The etch step (*N)2(*NH)SiF + HF(g) + iPrOH(g) → (*N)2SiF2···*NH2 + CH3(CH(CH3)(OH))(g) (HF adding across the Si-N back bond (to *NH), with iPrOH as the proton's relay) on β-Si3N4(0001) with 6.0 NH2 and 6.0 NH per nm² (1.50 nm² cell) was studied in RPBE//r2SCAN+rVV10 (remark: r2SCAN+rVV10 missed its lab check on barriers), where its activation barrier (from the adsorbed state) equals 1.48 eV, its transition-state energy (relative to the separated reactants) equals 1.15 eV, its reverse barrier (from the adsorbed products) equals 0.56 eV and its overall barrier (largest rise from any state to a later one, desorption included) equals 1.48 eV.
Within r2SCAN+rVV10, the reaction Si-O + NH3 → Si-NH2 + H-O of one molecule with one Si-O bond in amorphous Y2Si2O7 (at one 1.61 Å bond picked for a low transition state, with the attacked Si bonded to 4 O, and the leaving O to 1 Si and 2 Y at angles of 88° and 141° to the bond) (remark: barely checked against measurements; a learned potential made the glass; other bonds change too; probably about 0.2 eV too low, to judge by coupled cluster on molecules; the search is unsure in glasses with a metal; the highest of 2 saddles; includes the molecule's move from another atom, where it may react more easily; the attacked bond doesn't fully break) is found to have an activation barrier (from the molecule's lowest state beside the bond) of 1.17 eV.